First-principles data

Crystal; Space group; System; Functional; Remark; Result
OsTe2; Pnnm; at 600 K; DFT (r2SCAN); -; "κph 15 W/(m K); isotopically pure κph 15 W/(m K); phonon thermal conductivity κph in grains of size 100 nm 9.5 W/(m K); lattice thermal diffusivity (D_lat) 8.3 mm²/s; constant-volume heat capacity 1.76 MJ/(m³ K); specific-heat-weighted anharmonic phonon linewidth in percent of frequency 0.38"
RbLiS; P4/nmm; CB electrons; r2SCAN + SOC; -; "maximum S²σ/τ at 300 K 2.4 ×10¹⁰ W/(m K² s); maximum S²σ/τ at 600 K 8.2 ×10¹⁰ W/(m K² s); maximum S²σ/τ at 900 K 18 ×10¹⁰ W/(m K² s)"
LaY2ScSe6; R3; valence-band holes; HSE06 + SOC; -; largest ratio of power factor to scattering time at 300 K with a thermopower of at least 100 μV/K in magnitude 5.4 ×10¹⁰ W/(m K² s)
Ag6SiO4(SeO4); I41/amd; valence-band holes; r2SCAN + SOC; The undoped crystal's own electrons and holes change the coefficient by 10 μV/K or more up to 10²⁰ per cm³ at 300 K, up to 10²⁰ at 600 K and up to 10²¹ at 900 K, and the second set's often at heavier doping and lower temperature too. Those values, of which some even have their sign reversed, hang on the gap, and on giving electrons and holes the same relaxation time. r2SCAN can close a real gap. HSE06 gives these bands a gap of 0.81 eV; "thermoelectric power at 600 K and a carrier density of 1e+18 cm⁻³ -57 μV/K; thermoelectric power at 600 K and a carrier density of 1e+19 cm⁻³ -45 μV/K; thermoelectric power at 600 K and a carrier density of 1e+20 cm⁻³ 63 μV/K; thermoelectric power at 600 K and a carrier density of 1e+21 cm⁻³ 54 μV/K"
Sr(BH4)2 (strontium borohydride); Pbcn; CB electrons; HSE06 + SOC; -; "thermoelectric power at 900 K and a carrier density of 1e+18 cm⁻³ -724 μV/K; thermoelectric power at 900 K and a carrier density of 1e+19 cm⁻³ -526 μV/K; thermoelectric power at 900 K and a carrier density of 1e+20 cm⁻³ -329 μV/K; thermoelectric power at 900 K and a carrier density of 1e+21 cm⁻³ -146 μV/K"
delafossite AgAlO2; R-3m; at 300 K; DFT (r2SCAN); -; "wavenumber below which vibrational modes carry 50% of the heat current 121 1/cm; wavenumber below which vibrational modes carry 90% of the heat current 379 1/cm"
BaS3 (barium trisulfide); P-421m; valence-band holes; r2SCAN + SOC; -; "thermoelectric power at 600 K and a carrier density of 1e+18 cm⁻³ 713 μV/K; thermoelectric power at 600 K and a carrier density of 1e+19 cm⁻³ 515 μV/K; thermoelectric power at 600 K and a carrier density of 1e+20 cm⁻³ 322 μV/K; thermoelectric power at 600 K and a carrier density of 1e+21 cm⁻³ 157 μV/K"
BaAgF5; P-1; electrons; r2SCAN + SOC; "The undoped crystal's own electrons and holes change the coefficient by 10 μV/K or more up to 10¹⁹ per cm³ at 900 K, and the second set's often at heavier doping and lower temperature too. Those values hang on the gap, and on giving electrons and holes the same relaxation time. r2SCAN usually makes a gap too narrow. HSE06 gives these bands a gap of 2.98 eV; The electrons are so heavy that they may hop rather than move in bands, which the calculation assumes"; "maximum S²σ/τ at 300 K 5.5 ×10¹⁰ W/(m K² s); maximum S²σ/τ at 600 K 4.6 ×10¹⁰ W/(m K² s); maximum S²σ/τ at 900 K 3.8 ×10¹⁰ W/(m K² s)"